r2SCAN gives CaGeLi2Se4 [I-42m] a cell volume per atom of 23.1 A^3/atom.
r2SCAN+U predicts that As2Cu2MnO8 [P-1] has a cell volume per atom of 12.1 A^3/atom.
r2SCAN, against HSE06's band edges predicts that the point defect Co_C in ZnH2C4O4 [C2/c] has a donor transition level below the conduction band minimum of 1.87 eV, a trap depth of the deepest defect level, relative to the nearest band edge of 1.87 eV, a defect luminescence band maximum of 2.12 eV and a classical barrier for nonradiative carrier capture of 1.61 eV.
r2SCAN0 predicts that Ba8Zr7VO24 [I4/mmm] has a formation energy per atom of -3.58 eV atom⁻¹.
HSE06 gives Cs2CaF4 [I4/mmm] a calculated smallest valence-to-conduction band separation at the same k-point of 8.47 eV.
r2SCAN gives CuPtTb2 [Pmc21] a theoretical density of 10.97 g/cc, an energy above the lowest-energy combination of other phases of 6 meV atom⁻¹ and a density of states at the Fermi energy of 0.60 per eV per atom.
r2SCAN gives the (011) surface of BaS3Te [Pnma] (remark: on (011), next to Ba, S and Te) an Ea(H2* dissociation, r2SCAN) of 1.49 eV, a r2SCAN activation energy for H2 dissociation from the gas phase of 1.426 eV and a H2 dissociation TS energy (r2SCAN) of 1.43 eV.
r2SCAN gives ordered MnCoGe0.25Si0.75 [Pm] a minimum anti-site pair energy of 0.00 eV.